Computed values

With GGA-PBEsol, we obtain for La_Hf (15-fold site) in Hf₅Si₃ (hafnium silicide) (#162) (on 1 of 30 sublattice sites) a substitution energy of 1.43 eV.

With r²SCAN, we obtain for Sb substituting for P (next to 3 Al and 1 In) in InAl3P2As2 (P1) (1 in 12) a substitution energy of 0.99 eV.

Calculations on Lu_La (8-fold site) in LaN₂OTa (#26) (on 1 of 8 sublattice sites) with r2SCAN+D3(BJ) yield a substitution energy of 0.48 eV.

Calculations on Sb_S (site 5 of 8) in Pt₂S₈Se₂Sn₃ (#156) (on 1 of 24 sublattice sites) with PET-MAD-S 1.6+D3(BJ) (machine-learned potential) yield a substitution energy of 0.46 eV.

Calculations on P_C in ordered Ta₂Ga₀.₅Al₀.₅C (#187) (on 1 of 8 sublattice sites) with r2SCAN+D3(BJ)-ATM+SOC (remark: doubtful: it includes the strain energy of another functional's geometry) yield a substitution energy of 2.46 eV.

Calculations on Lu_Y in YPt₂Cu intermetallic (#139) (on 1 of 8 sublattice sites) with r²SCAN yield a substitution energy of -0.27 eV.

With MS1, we obtain for In_Sn in Cu₂SSe₃SnZn (#1) (on 1 of 4 sublattice sites) (remark: doubtful: it includes the strain energy of another functional's geometry) a substitution energy of -0.39 eV.

With HSE, we obtain for C_P in CuPS (#62) (on 1 of 8 sublattice sites) a substitution energy of 2.86 eV.

Calculations on P_N (site 2 of 4) in CHf₂N₄Ti₃ (#107) (on 1 of 20 sublattice sites) with OFR2 (remark: doubtful: it includes the strain energy of another functional's geometry) yield a substitution energy of 4.64 eV.

With PET-OMAD-S (machine-learned potential), we obtain for Cs_Ba in Ba₂Pd₄CuSn₃ intermetallic (#115) (on 1 of 8 sublattice sites) a substitution energy of 2.22 eV.

With MACE-MPA-0 (machine-learned potential), we obtain for P_N (next to 4 Sc and 2 Y) in ordered YSc₂.₅Al₀.₅N₄ (#12) (on 1 of 16 sublattice sites) a substitution energy of 2.86 eV.

With rev-vdW-DF2, we obtain for Ba_Rb in ordered Cs₁.₅Rb₀.₅KBi (#156) (on 1 of 4 sublattice sites) (remark: doubtful: it includes the strain energy of another functional's geometry) a substitution energy of -0.17 eV.

Calculations on B_C in C₆Cs₂FeMnN₆ (#139) (on 1 of 12 sublattice sites) with r²SCAN (remark: doubtful: it includes the strain energy of another functional's geometry) yield a substitution energy of -0.55 eV.

With HSE, we obtain for Fe_Ru in MgRuIn₂ intermetallic (#63) (on 1 of 6 sublattice sites) a substitution energy of 0.81 eV.

With SevenNet-l3i5 (machine-learned potential), we obtain for S substituting for O in ilmenite CdSnO3 (R-3) (1 in 24) a substitution energy of 2.50 eV.

With SevenNet-l3i5 (machine-learned potential), we obtain for As_S in ordered CdS₀.₂₅Se₀.₇₅ (#25) (on 1 of 4 sublattice sites) a substitution energy of 1.59 eV.

With LDA, we obtain for Ta_Ca in Ca₃AlO (calcium aluminum oxide) (#221) (on 1 of 24 sublattice sites) (remark: doubtful: it includes the strain energy of another functional's geometry) a substitution energy of 2.43 eV.

Calculations on S_O in Br₂Cs₂ORb₂ (#139) (on 1 of 5 sublattice sites) with GGA-PBEsol yield a substitution energy of 1.01 eV.

Calculations on Cr_Hf (site 1 of 2) in CaHf₄S₈ (calcium hafnium sulfide) (#166) (on 1 of 8 sublattice sites) with r²SCAN yield a substitution energy of 2.02 eV.

With r2SCAN+rVV10, we obtain for Te substituting for Se in Hf2SnS5Se (P3m1) (1 in 4) (remark: doubtful: it includes the strain energy of another functional's geometry) a substitution energy of 1.01 eV.

With MS-PBEl, we obtain for Se substituting for P in Cr6AlP (Pm-3) (1 in 4) a substitution energy of 2.03 eV.

Calculations on P_N in Sr₃MgN (strontium magnesium nitride) (#166) (on 1 of 7 sublattice sites) with r2SCAN+D4 yield a substitution energy of -0.86 eV.

With vdW-DF2, we obtain for Cl_Te (next to 4 Hg) in ordered Hg₀.₅Zn₀.₅Te (#156) (on 1 of 16 sublattice sites) a substitution energy of -0.66 eV.

With SevenNet-l3i5 (machine-learned potential), we obtain for Mo substituting for Ru in TaRuCu2 (I4/mmm) (1 in 9) a substitution energy of 0.55 eV.